First-principles data

PBEsol run on GeAsSe, sheet finished: lattice parameter a = 5.032 Å, lattice constant b = 10.18 Å, thickness t measured between outermost atomic centres = 3.405 Å
r²SCAN run on HfTi2TaSi8 (space group Pm, #6) finished: lattice parameter a = 7.136 Å, lattice constant b = 3.595 Å, unit cell dimension c = 7.175 Å
PBE+D3(BJ) run on WMoSe4 (space group P-3m1), Br substituting for Se (site 2 of 4), 1 in 24 finished: lattice parameter a = 3.274 Å, unit cell dimension c = 25.57 Å, mean distance between the dopant and its 3 nearest neighbours = 2.645 Å, change in average atomic volume = -0.096 %
LDA run on Bi3Sb3Se4Te5, atomically thin sheet finished: lattice parameter a = 4.148 Å, lattice constant b = 21.57 Å, average nearest-neighbor distance ⟨dNN⟩ = 2.920 Å, thickness t measured between outermost atomic centres = 7.205 Å, average nearest-neighbor distance around Bi (CN = 6) = 3.017 Å
PBEsol run on ordered Sn0.5Ge0.5Te (space group Cm, #8) finished: lattice parameter a = 7.499 Å, lattice constant b = 4.292 Å, unit cell dimension c = 7.471 Å, calculated density = 6.535 g/cm^3, average nearest-neighbor distance ⟨dNN⟩ = 2.919 Å, lattice angle β of the conventional cell = 109.3 °
PBE run on SrZrPd4Ga4 (space group Cmm2, #35) finished: lattice parameter a = 5.892 Å, lattice constant b = 5.897 Å, unit cell dimension c = 10.87 Å
LDA run on ordered Sc0.5In0.5N (space group P4/mmm, #123) finished: lattice parameter a = 3.194 Å, unit cell dimension c = 4.569 Å, calculated density = 6.691 g/cm^3, average nearest-neighbor distance ⟨dNN⟩ = 2.258 Å, shortest interatomic distance = 2.258 Å
r²SCAN run on CaCdBiF (space group P4/nmm), Se substituting for Bi, 1 in 8 finished: lattice parameter a = 4.272 Å, unit cell dimension c = 10.08 Å, mean distance between the dopant and its 4 nearest neighbours = 3.003 Å, change in average atomic volume = 1.045 %
PBEsol run on MgCdZnO3 (space group Cm, #8), Li replacing Zn (Li_Zn), 1 in 6 finished: lattice parameter a = 11.05 Å, lattice constant b = 3.296 Å, unit cell dimension c = 4.733 Å, mean distance between the dopant and its 4 nearest neighbours = 1.999 Å, change in average atomic volume = -0.560 %
PBEsol run on Mg2PtAg (space group P4/mmm) finished: lattice parameter a = 3.057 Å, unit cell dimension c = 7.080 Å
PBE run on Ga6P5As (space group Pmm2, #25) finished: lattice parameter a = 3.923 Å, lattice constant b = 11.77 Å, unit cell dimension c = 5.534 Å
PBEsol run on Pb4SnTe5 (space group C2/m, #12) finished: lattice parameter a = 15.04 Å, lattice constant b = 4.534 Å, unit cell dimension c = 11.11 Å, calculated density = 7.986 g/cm^3, average nearest-neighbor distance ⟨dNN⟩ = 3.186 Å, lattice angle β of the conventional cell = 119.5 °